DFT results

reaction SiCl3(O2CH)(g) + e⁻ → SiCl2(O2CH)⁺(g) + Cl⁻(g) + e⁻
functional: CCSD(T)//ωB97X-D3(BJ)
remark: not checked against measurements
thermochemical threshold energy at 0 K: 7.91 eV

hydroxylated monoclinic HfO2(-111), with 2.3 terminal OH and 2.3 bridging OH per nm², N atom (in C6H16HfN2; bonded to 2 C and Hf) of the adsorbed product of the step O-H* + O-Hf(NEtMe)3* → (O)2Hf(NEtMe)2* + HNEtMe (earlier: Hf(NEtMe)4 binds at O-H and loses NEtMe as HNEtMe), coverage 0.76 per nm²
functional: PBEsol ΔSCF on r²SCAN+rVV10 geometries
remark: its lab check passed, but had no case like this; the product may have lower forms
core-level N 1s binding energy (from the vacuum level of the adsorbate-free surface, calibrated to one measured line): 402.78 eV

Ir3Ge7-type Mo3Sb7, r2SCAN-relaxed structure
functional: DFT-PBEsol
product ρλ of resistivity and mean free path (constant mean free path): 22.8 ×10⁻¹⁶ Ω m²

elementary step CHCHCHCHCH* + O* → CHCHCHCHC* + OH* on Ru(10-11)
functional: harmonic transition-state theory on RPBE//rev-vdW-DF2
log10 of the forward rate constant in s⁻¹ (200 °C, per site at unit coverages): 0.6
log10 of the forward rate constant in s⁻¹ (300 °C, per site at unit coverages): 2.8
log10 of the forward rate constant in s⁻¹ (400 °C, per site at unit coverages): 4.3
log10 of the backward rate constant in s⁻¹ (300 °C, per site at unit coverages): 2.6

a-SiO2 (4.1 OH/nm²), reaction CF3COOH → O2CCF3* + H* (opening one of the surface's Si-O bonds), surface cell area 1.45 nm², p = 10 Pa
functional: transition-state theory on ωB97M-V//r²SCAN+rVV10
remark: r2SCAN+rVV10 missed its lab check on sticking probabilities; a lower path may exist; one patch of a glass that a learned potential made; the product can fall back, so it assumes a further step that takes 1 s; the slab has a lower form; with estimated vibrations
log10 of the net rate per site in s⁻¹, ignoring competing reactions (150 °C): -9.0
log10 of the net rate per site in s⁻¹, ignoring competing reactions (250 °C): -9.2
log10 of the net rate per site in s⁻¹, ignoring competing reactions (350 °C): -10.2
log10 of the net rate per site in s⁻¹, ignoring competing reactions (450 °C): -10.8

vapor-phase MgCl(SH) splitting into neutral MgCl and SH fragments
functional: CCSD(T)//ωB97X-D3(BJ)
remark: not checked against measurements
bond dissociation energy at 0 K: 3.55 eV

alpha-Al2O3 (R-3c), C on O's site next to interstitial H, charge +1, C1 symmetry, local vibrational mode: the 2nd highest of 3, a bend or wag of H across its bond to C
functional: HSE06 at r²SCAN's lattice
harmonic wavenumber: 1263 cm-1

a-InGaZnO (In:Ga:Zn = 1:3:6), O atom (bonded to 2 Ga and 1 Zn at 1.77 to 1.91 Å), pristine, quenched model 4
functional: HSE06 on r²SCAN geometries
remark: such values missed their lab check; a learned potential made the glass
quadrupole coupling C_Q of ¹⁷O: 5.02 MHz

the reaction Sc(Me-amd)* → Sc(CH3NC(CH3)NCH2)* + H* on Al/Sc-terminated Al3Sc(111), Me-amd: N,N'-dimethylacetamidinate
functional: rev-vdW-DF2
remark: this method missed its lab check
activation barrier from the adsorbed reactant: 0.98 eV

slab model of the orthorhombic Pca21 Hf0.5Zr0.5O2 (111) surface (free-standing, 5 cation layers), polar axis c, Hf and Zr in alternate planes, in-plane lattice relaxed, with areas as cut, with 1 × (OH⁻ added on the positive face and H⁺ added on the negative face) per 45 Å² cell
functional: r²SCAN+rVV10
remark: not checked against measurements
mean bond length of OH bound to 2 cations (at the polarization's negative face): 2.19 Å
mean Bader charge of OH bound to 2 cations (at the polarization's negative face): -0.71 e

In2O3 in the amorphous state, O atom (bonded to 4 In at 2.10 to 2.24 Å), pristine, quenched model 2
functional: LAK on r²SCAN geometries
remark: such values missed their lab check; a learned potential made the glass
quadrupole coupling C_Q of ¹⁷O: -2.47 MHz

InP, iridium dopant on an indium site (IrIn), net spin moment: 0 μB for charge +2, 1 μB for charge +1
functional: DD-r²SCAN
remark: such values missed their lab check
relaxation energy (charge +2, from the geometry of charge +1): 0.17 eV
Huang Rhys factor (charge +2, from the geometry of charge +1): 10
effective phonon energy (charge +2, along the +2/+1 configuration coordinate): 15 meV
relaxation energy (charge +1, from the geometry of charge +2): 0.18 eV
Huang Rhys factor (charge +1, from the geometry of charge +2): 10
effective phonon energy (charge +1, along the +2/+1 configuration coordinate): 15 meV